Simulation summary

r2SCAN molecular dynamics predicts that a primary knock-on oxygen atom in Si2N2O (sinoite structure with c < b < a, coordination 2 Si, 200-atom supercell at 0 K, recoil ≈3° away from [001], 79° from the nearest bond vector, path missing the O atom 4.8 Å ahead by 0.2 Å) (remark: this method missed its lab check in oxides; may be off, as a trajectory didn't conserve energy well; from the kinematics of one head-on collision with a free atom) has an E_min of Xe ions to transfer Ed (any surviving defect) of 42.3 eV and an E_min of electrons to transfer Ed (any surviving defect) of 108 keV.
HSE06 gives a Ga dangling bond (backed by three As) near the interface of Al2O3 on In0.5Ga0.5As(110) (1.2 Å into the In0.5Ga0.5As from interface 1, the upper (110) face of In0.5Ga0.5As against Al2O3, total charge +1, reaction: Ga-H + H on an anion → bare Ga + H2) (remark: one path at one site in one model; an end point may not be fully relaxed; not checked against measurements) an ETS − EIS of 1.29 eV.
optB88-vdW//rev-vdW-DF2 gives the reaction Rh(MeCp)(chd)* → Rh(cyclo[C(CH2)CHCHCHCH])(chd)* + H* on Rh(111) precovered with 5.7 NH per nm² (1.57 nm² cell, chd: 1,3-cyclohexadiene) (remark: the same calculation in rev-vdW-DF2 missed its lab check on clean surfaces' barriers; the barrier may be far too high, as the path may not begin at the reactant's lowest pose) an activation energy (Ea) relative to the adsorbed reactant state of 1.30 eV.
rev-vdW-DF2 predicts that an ordered monolayer of the sulfonic acid C10H5F17O3S (R-SO3H → RSO3* + H*, R = 1H,1H,2H,2H-perfluorodecyl, H* on a surface anion) on bare rutile GeO2(110) (2.24 molecules per square nanometre, with 2 in the computational cell) (remark: this kind of calculation missed its lab check; sensitive to the slab's thickness; such tilts were far too large) has an average inclination of the tails to the substrate normal of 53 deg.
HSE06 on r2SCAN geometries predicts that a Ga atom (bonded to 4 O; 3.35 Å from the defect) at interstitial H (charge -1; as H on metal; nearest metals Zn at 1.7 Å, Ga at 1.7 Å, Ga at 2.7 Å, Zn at 2.8 Å and Zn at 3.1 Å) in a-GaZnO (Ga:Zn = 1:2) (remark: such values missed their lab check; a learned potential made the glass; usually not the lowest form at this charge) has a ⁷¹Ga quadrupole coupling C_Q (eQV_zz/h) of -16.8 MHz.
RPBE on rescaled r2SCAN geometries predicts that Cl trapped at a vacancy of Al in TiAl [P4/mmm] (Cl next to 4 Ti and 4 Al, including the vacancy's formation, Cl taken from HCl with release of H2, removed Al referred to the pure element) (remark: not checked against measurements; run without spin, though r2SCAN would give the crystal moments) has an energy of solution ΔE_sol (ZPE not included) of 2.69 eV and an impurity solution energy after r2SCAN zero-point correction of 2.69 eV.
r2SCAN ΔSCF gives Al on In's site next to Mo on In's site in bixbyite In2O3 [Ia-3] (charge +3, on the In site with 6 O at 2.18 Å and the In site with 6 O at 2.13 to 2.23 Å, atom: Al with 5 O at 1.85 to 1.97 Å, part of the defect) (remark: such values missed their lab check, which had only other elements) an Al 2p BE shift referenced to the aluminum-on-indium defect with charge 0 of 0.97 eV, an initial-state Al 2p binding-energy shift with respect to the Al_In defect with charge 0 of 0.95 eV and a core-hole screening contribution to the Al 2p binding-energy shift with respect to substitutional Al_In with charge 0 of 0.02 eV.
rev-vdW-DF2 gives the band of the Si-C stretch of CH3 bonded to Si (one mode per cell) at the reacting site after the step SiHMe3 → SiMe3* + H* on clean Mo(110) (cell area 1.1 nm²) (remark: such values missed their lab check in r2SCAN+rVV10; the product may have lower forms) a harmonic frequency of 644 cm^-1.
HSE06 on r2SCAN+rVV10 geometries gives a free-standing (100) slab of nonpolar orthorhombic (Pbcn) ZrO2 with 6 cation layers (Miller indices referred to a 5.0 × 5.6 × 5.2 Å cell, 1 H2O adsorbed per 29 Å² surface cell on each side) (remark: the same calculation in r2SCAN+rVV10 missed its lab check; the Pbcn crystal isn't quite a minimum; the bare film is only metastable) an integral adsorption energy per H2O, starting from the uncovered film (negative for exothermic uptake) of -2.027 eV.
LC-ωPBE gives a Ge dangling bond (backed by two Si and one Ge) near the interface of SiO2 on relaxed Si0.25Ge0.75(001) (0.9 Å into the Si0.25Ge0.75 from interface 1, total charge 0, reaction: Ge• + HF → Ge-F + H) (remark: one path at one site in one model; the released atom ends up bonded, not free; an end point may not be fully relaxed; not checked against measurements) an initial-state energy relative to the isolated neutral dangling bond and gas-phase HF of -0.08 eV and a TS energy referenced to the separated reactants, neutral dangling bond and gas-phase HF of 1.54 eV.
HSE06 predicts that interstitial C near the interface of Al2O3 on 4H-SiC(0001) (3.1 Å into the amorphous Al2O3 from interface 1, the Si face, (0001), of 4H-SiC against Al2O3, bonded to 1 Al + 2 O at charge +2, bonded to 4 Al at charge -4) (remark: one site in one model; a metastable level; this method missed its lab check) has an E_opt(0 → -1) above EV of 4H-SiC of 3.13 eV, a Franck-Condon shift in the final state of the 0 → -1 charge transition of 1.28 eV, an E_opt(-1 → 0) above EV of 4H-SiC of 0.59 eV, a Franck-Condon shift in the final state of the -1 → 0 charge transition of 1.26 eV and a mass-weighted distortion ΔQ (0/-1) of 2.0 amu^½ Å.
PBEsol on r2SCAN+rVV10 geometries gives perovskite (BaTiO3)_8 containing 1 Ti-site Nb and 1 O-site N (most favorable arrangement found, cell and ions relaxed, space group Cm (No. 8), referred to pseudo-cubic axes a ≤ b ≤ c) (remark: not checked against measurements) an average Born effective charge of Ba along the a axis of 2.79 e, an average Born effective charge of Ba along the b axis of 2.79 e, a Born effective charge along c averaged over all Ba ions of 2.81 e, an average Born effective charge of Ti along the a axis of 6.32 e, an average Born effective charge of Ti along the b axis of 6.32 e and a Born effective charge along c averaged over all Ti ions of 5.75 e.